Calculated properties

We ran r²SCAN+SOC on the point defect $\mathrm{Zn_{Cd}}$ (q = 0) (next to 3 S and 1 Te) in Cd$_2$S$_3$TeZn$_2$ in Pm, No. 6 (32-atom cell, μ$_i$ = μ$_i$(pure element)) (remark: doubtful: it includes the strain energy of another functional's geometry) and found that its formation energy is -0.27 eV.

We ran HSE on a (11$\bar{2}$0) thin film of CY$_3$ (approx. thickness 7 Å, Sc instead of the outermost Y) and found that its work function is 2.84 eV.

We ran BEEF-vdW on the (100) surface of Fe2TlS2 in I4/mmm (3.6 Å film) and found that its work function is 4.78 eV.

We ran HSE on the point defect $\mathrm{Sn_{Bi}}$ (site 1 of 2) in BiCaO$_3$ in R3, No. 146 (1 of 6 replaced) (remark: doubtful: the cell isn't fully relaxed) and found that its calculated widest gap near the Fermi level is 1.542 eV, its calculated gap between filled and empty levels is 1.032 eV, its net spin moment of the cell is 1 μB and its largest spin moment on one atom is 0.171 μB.

We ran r²SCAN on COTi$_2$ (110) in I4$_1$/amd, No. 141 (slab thickness = 6.0 Å) and found that its density of states within about 0.2 eV of the Fermi level is 0.553 states/eV per atom.

We ran r²SCAN on the (110) surface of RhCu8 in I4/mmm (10.7 Å film) and found that its mean distance to the nearest neighbour is 2.496 Å, its distance between the film's outermost nuclei is 8.946 Å and its shortest distance between two atoms is 2.474 Å.

We ran HSE12 on B$_2$NP (110) in Pmc2$_1$, No. 26 (slab thickness = 12.5 Å) (remark: doubtful: it includes the strain energy of another functional's geometry) and found that its surface energy is 0.49 J/m².

We ran WC on the (100) surface of AuSnSb2 in Cmmm (11.8 Å film) and found that its density of states within about 0.2 eV of the Fermi level is 0.526 states/eV per atom.

When Sb substituting for Sn (site 2 of 3) in La2PdCu3Sn4 in C222 (1 in 12) is calculated with optB88-vdW, the density of states within about 0.4 eV of the Fermi level is 0.418 states/eV per atom.

We ran GGA-PBEsol on the point defect $\mathrm{V_{Bi}}$ (q = 0) in Ba$_2$BiCu$_3$O$_6$ in P4/mmm, No. 123 (48-atom cell, μ$_i$ = μ$_i$(pure element)) (remark: doubtful) and found that its formation energy is 3.86 eV.

We ran r²SCAN on BaCaF$_4$O$_3$W in Cc, No. 9 (remark: doubtful: it includes the strain energy of another functional's geometry) and found that its energy of mixing from Ba2WO3F4 and Ca2WO3F4 in the Cc structure is -16.53 meV/atom.

We ran GGA-PBEsol on the point defect $\mathrm{Au_{Ni}}$ in Ni$_2$Si$_2$Zr in I4/mmm, No. 139 (1 of 10 replaced) and found that its substitution energy is 1.39 eV.

We ran GGA-PBEsol on ClIPSbSr$_4$ in P2/m, No. 10 (remark: doubtful: the cell and its end members may not have kept one structure) and found that its energy of mixing from Sr4PSbI2 and Sr4PSbCl2 in the P2/m structure is 32.80 meV/atom.

We ran GGA-PBEsol on CaLa$_2$Pd$_2$ (101) in P4/mbm, No. 127 (slab thickness = 12.7 Å) and found that its density of states within about 0.2 eV of the Fermi level is 0.938 states/eV per atom.

When S$_3$Sc$_4$Si in I4/mmm, No. 139 is calculated with r²SCAN, the lattice constant a is 5.276 Å and the lattice constant c is 10.59 Å.

We ran r²SCAN on the (110) surface of MgYPdAg in F-43m (7.2 Å film) (remark: doubtful) and found that its density of states within about 0.2 eV of the Fermi level is 0.622 states/eV per atom.